First-principles data

r2SCAN+SOC gives the Mo3VTa2(101) surface (space group P4/mmm, tetragonal) (d_slab = 9.0 Å) a work function of 3.77 eV.
r2SCAN+SOC gives the (100) facet of uranium boron carbide (UBC) (space group Cmcm, orthorhombic) (d_slab = 3.6 Å) a work function of 3.17 eV.
DFT-HSE06 gives a (100) film of Y2HfGa2 (about 14 Å thick (on the ordered crystal's own axes)) a work function of 3.23 eV.
DFT-HSE06 gives the IrLaAs2(11-20) surface (space group R-3m, rhombohedral) (d_slab = 8.1 Å) a work function of 3.93 eV.
r2SCAN+rVV10 gives the GaCuNiLa(11-20) surface (space group R3m, rhombohedral) (d_slab = 10.5 Å) a work function of 3.64 eV.
DFT-PBEsol gives the (110) surface of B2 ScIr (space group Pm-3m) (11.3 Å film) a work function of 4.26 eV.
DFT-PBEsol predicts that the Sn2Ag2Ba(100) surface (space group I4/mmm, tetragonal) (d_slab = 7.2 Å) has a work function of 3.78 eV.
DFT-PBEsol predicts that the CuYbAs2(100) surface (space group P4/nmm, tetragonal) (d_slab = 9.7 Å) has a work function of 4.34 eV.
optPBE-vdW gives an As-for-Te substitution (As_Te) (site 5 of 6) in a sheet of Bi2SbGaTe6 (1-in-12 replacement) (remark: doubtful) a work function of 5.36 eV.
In the lab, HfN (Fm-3m) shows a work function of 3.7 eV. DFT-r2SCAN predicts that the (10-10) facet of hafnium(III) nitride (HfN) (space group P63/mmc, hexagonal) (d_slab = 8.1 Å) has a work function of 3.94 eV.
r2SCAN+rVV10 predicts that the Al3FeLa3Si2(10-10) surface (space group P-62m, hexagonal) (d_slab = 18.3 Å) has a work function of 2.92 eV.
r2SCAN+SOC gives the (110) surface of TaV2Ru (space group F-43m) (8.6 Å film) a work function of 4.66 eV.